{"formula": "hydrogenated amorphous Si network (H12Si108) in which 10% of the atoms are H", "case": "reaction Si-Si + H2S → Si-SH + H-Si of one molecule with one Si-Si bond, one site selected for a low TS, d(Si–Si) = 2.35 Å, neighbors: 4 Si (attacked atom), 4 Si (leaving atom), angles to the bond at the leaving atom = 99°, 104°, 119°", "xc": "r²SCAN+rVV10", "remark": "a learned potential made the glass; other bonds change too; some cells of the glass have a lower form", "zero-point correction to the reaction energy (from the free gas and the empty glass) [eV]": 0.05}
{"formula": "monoclinic HfO2", "case": "sulfur incorporated on the oxygen sublattice complexed with aluminum incorporated on the hafnium sublattice (S_O–Al_Hf), charge 0, spin 1/2, on the O site with 3 Hf at a mean 2.08 Å, about C1 symmetry, nucleus: O with 3 Hf at 2.05 to 2.14 Å, 2.67 Å from the atom with the most spin", "xc": "HSE06", "remark": "this charge is never the stable one", "principal ¹⁷O hyperfine value (smallest in size) [MHz]": -2.32, "principal ¹⁷O hyperfine value (middle in size) [MHz]": -2.46, "principal ¹⁷O hyperfine value (largest in size) [MHz]": -23.6, "core-polarization part of the isotropic ¹⁷O hyperfine coupling [MHz]": 5.77}
{"formula": "Si(110), with one H on each top Si atom", "case": "etch step (*Si)(*SiH)2Si• + CH2F2(g) → (*Si)(*SiH)2SiF + CH2F(g) (the dangling bond taking F from CH2F2), 1.25 nm² cell", "xc": "r²SCAN+rVV10", "remark": "not checked against measurements", "adsorption energy before reaction (negative if bound) [eV]": -0.16, "reaction energy (from the separated reactants to the separated products) [eV]": -0.66, "reaction energy (from the separated reactants to the adsorbed products, before desorption) [eV]": -0.77, "desorption energy of the gaseous product [eV]": 0.12}
{"formula": "Se vacancy with one N atom added, near the a-Al2O3/ML-WSe2 interface", "case": "1.6 Å from interface 1 in monolayer WSe2", "xc": "r²SCAN+rVV10", "remark": "one site in one model; one charge is only metastable; includes a wider rearrangement of the stack; the same calculation in HSE06 missed its lab check", "transition level above valence band of monolayer WSe2 (+1/0) [eV]": -0.27}